| crystal | space group | system | functional | remark | result |
|---|---|---|---|---|---|
| InGa3PAs3 | R3m | +3% uniaxial strain along [1-100] | r²SCAN+rVV10 | - | strain energy per atom 7.047 meV per atom; σ_uniaxial (tensile > 0) 3.234 GPa |
| YZrPSe | R3m | - | DFT-PBEsol | - | lowest zone-center optical phonon frequency (negative if imaginary) 151.3 cm^-1; ρ_ph(300 K) in the ab plane 37.89 μΩ cm; phonon-limited electrical resistivity ρ_c at room temperature 102.5 μΩ cm; electron-phonon coupling strength λ 0.274; electron mean free path (EMFP) at room temperature 8.715 nm |
| ScGaN2 | R-3m | +1% uniaxial strain along [0001] | DFT-PBEsol | without LO-TO splitting | ω_max(Γ) 632 cm^-1 |
| MgScNO | P4/mmm | - | DFT-HSE06 | - | theoretical bandgap energy 2.00 eV |
| Mo2Rh | I4/mmm | - | vdW-DF2 | - | in-plane ρλ product 9.028 10⁻¹⁶ Ω m²; out-of-plane (c-axis) ρλ product 12.69 10⁻¹⁶ Ω m² |
| half-Heusler LiInGe | - | - | PET-OMAD-S (machine-learned potential) | - | formation energy -0.26 eV atom⁻¹ |
| IrCuMg4 | P4/mmm | with the lattice vectors of IrCuIn4 | DFT-r2SCAN | - | density of states N(E) averaged over approximately E_F ± 0.2 eV 0.332 states/eV per atom; free-carrier plasma energy averaged over all directions 5.435 eV; ab-plane unscreened plasma frequency 5.469 eV; c-axis Drude plasma frequency 5.367 eV; bulk resistivity × MFP, directional mean 14.74 10⁻¹⁶ Ω m²; in-plane ρλ product 14.73 10⁻¹⁶ Ω m² |
| Sc2Se3 | Pnma | - | SevenNet-0 (machine-learned potential) | - | average volume per atom 21.4 Å3/atom |
| CoPSe | P213 | - | DFT-PBEsol | doubtful | mean electronic dielectric constant ε_∞ 23.84; isotropically averaged refractive index n(λ → ∞) 4.882 |
| AuGeAs2 | C2/m | +3% biaxial strain in the (100) plane | DFT-r2SCAN | - | theoretical bandgap energy 0.00 eV |
| CGe2 | I41/amd | - | DFT-r2SCAN | - | density of states N(E) averaged over approximately E_F ± 0.2 eV 0.092 states/eV per atom |
| ScRh3B2 | P6/mmm | - | DFT-PBEsol | - | density of states N(E) averaged over approximately E_F ± 0.2 eV 0.436 states/eV per atom; G_VRH 114.2 GPa; E_VRH 295.8 GPa; elastic tensor component C11 405.0 GPa; elastic tensor component C12 126.8 GPa; elastic tensor component C13 190.4 GPa |
| Sr2LaRuO6 | R-3 | - | DFT-HSE06 | not the ground state | max. Γ phonon freq. (computed cell) 746.3 cm^-1; maximum spin magnetic moment on a single atom 1.902 Bohr magnetons |
| CH4 | I-43m | - | vdW-DF3-opt2 | doubtful: the pseudopotential, basis or grid may have caused an error | lowest zone-center optical phonon frequency (negative if imaginary) 166.0 cm^-1 |
| VRuGe | P-6m2 | - | DFT-PBEsol | - | Debye temperature from elastic wave velocities 390.0 K |
| IBrCl2 | P-1 | under 4 GPa | HSE06+D3 | - | theoretical smallest direct gap 2.398 eV |
| CaTiGa | P4/nmm | - | PET-MAD-S 1.6 (machine-learned potential) | - | formation energy -0.35 eV atom⁻¹ |
| Mg2SnPbS2Se2 | Cm | - | PET-OMAD-S+D3(BJ) (machine-learned potential) | - | formation energy -0.96 eV atom⁻¹ |
| Zn3SnS4 | I-42m | - | DFT-HSE06 | - | mass density 4.010 g cm⁻³; ⟨d_NN⟩ 2.416 Å; cell length a 5.734 Å; c lattice constant 11.16 Å; mean distance d_avg of the 3 nearest atoms from the S site 2.378 Å |
| Nb2C | P-3m1 | - | SevenNet-l3i5 (machine-learned potential) | without LO-TO splitting | ω_max(Γ) 614 cm^-1 |
| LaAl3 | R-3m | - | DFT-HSE06 | - | theoretical bandgap energy 0.00 eV |
| Mg3ZnO4 | R-3m | under uniaxial strain of -0.8% in the [1-100] direction | DFT-r2SCAN | - | average volume per atom 9.3 Å3/atom |
| Ba3Ca5Cd2 | P1 | - | DFT-PBEsol | - | average volume per atom 39.9 Å3/atom |
| Cs4IrO4 | C2/m | - | DFT-PBEsol | - | formation energy -1.22 eV atom⁻¹ |
| rock-salt ScN | Fm-3m | under uniaxial strain of +1.5% in the [111] direction | DFT (LDA) | - | density of states N(E) averaged over approximately E_F ± 0.2 eV 0.035 states/eV per atom; strain energy per atom 3.126 meV per atom; σ_uniaxial (tensile > 0) 6.222 GPa |
| AgZnAlS3 | Cm | - | DFT-PBEsol | - | static ε_r 8.8 |
| NaH2N | P-421m | -1% (001) biaxial strain | PET-OMat-S+D3(BJ) (machine-learned potential) | - | strain energy per atom 0.405 meV per atom; avg. in-plane stress (+ = tension) -0.694 GPa |
| InGa2AlSb4 | I-42m | - | DFT-HSE06 | without LO-TO splitting | ω_max(Γ) 324 cm^-1 |
| MgCdZn3Se5 | R3m | - | DFT-PBEsol | - | m_h* (harmonic average over directions) 0.313 m₀; G_VRH 20.88 GPa; E_VRH 55.87 GPa; elastic tensor component C11 90.28 GPa; elastic tensor component C12 41.21 GPa |
| Pb2IrBiO6 | R-3 | - | HSEsol | - | theoretical bandgap energy 0.00 eV |
| LaPtSb | F-43m | - | DFT-r2SCAN | - | bulk modulus K 93 GPa |
| MoOBr2I2 | C2/m | - | DFT-r2SCAN | - | density of states N(E) averaged over approximately E_F ± 0.2 eV 0.271 states/eV per atom |